According to r2SCAN meta-GGA, PbSe (No. 194) (remark: doubtful: the gap is so narrow that the bands may be crossed or inverted) has a calculated minimum direct band gap of 0.142 eV. Experimentally, PbSe (rocksalt, Fm-3m) has a smallest direct gap of 0.29 eV (300 K).
At the HSE06 hybrid DFT level, Cs2TiCl3Br3 (No. 160) (P = 3 GPa) shows a calculated minimum direct band gap of 2.680 eV.
According to GGA-PBEsol, rutile SnO2 has a calculated minimum direct band gap of 0.876 eV. When it is measured, the band gap is 3.6 eV (n-type).
At the HSE06@PBE level, Ga3Al4PAs6 (No. 8) (+1% biaxial strain parallel to (100)) shows a calculated minimum direct band gap of 1.726 eV.